Calculated properties

InGa<sub>2</sub>P<sub>2</sub>Sb (Cm) by HSE06 hybrid DFT -> calculated min. direct gap 1.152 eV
TiNi<sub>2</sub>Cu(100) slab (Pmmn), film thickness 6.3 Å by DFT (PBEsol) -> N(E) within ~0.2 eV of E<sub>F</sub> 0.424 states/eV per atom